DFT results

trigonal CrMg5As4 (space group P-3m1) | r2SCAN+rVV10 | mean atomic volume: 20 Å³/atom
hexagonal V3CS2 (space group P6_3/mmc) | r²SCAN | mean atomic volume: 12 Å³/atom
orthorhombic Sn3NiY (space group Pbcm) | r²SCAN | mean atomic volume: 23 Å³/atom
trigonal CoSbO3 (space group P-3) | r2SCAN+U+rVV10 | mean atomic volume: 13 Å³/atom
monoclinic TaTiO3 (space group P2_1) | r2SCAN+U | mean atomic volume: 12 Å³/atom
monoclinic Ga7Ge2 (space group C2/m) | r²SCAN | mean atomic volume: 21 Å³/atom
orthorhombic CoFe3B2 (space group Fmm2) | r2SCAN+rVV10 | mean atomic volume: 9 Å³/atom
rhombohedral TiK2Rb2SiF12 (space group R-3m) | r²SCAN | mean atomic volume: 16 Å³/atom
Fe7Si (space group Pm-3) | r²SCAN | mean atomic volume: 12 Å³/atom
monoclinic TcReHf4Ba6O18 (space group P2/m) | r²SCAN | mean atomic volume: 14 Å³/atom
orthorhombic PtPdNi4 (space group Pmm2) | r²SCAN | mean atomic volume: 12 Å³/atom
tetragonal Ni2CoP (space group I-4) | GGA-PBEsol | mean atomic volume: 11 Å³/atom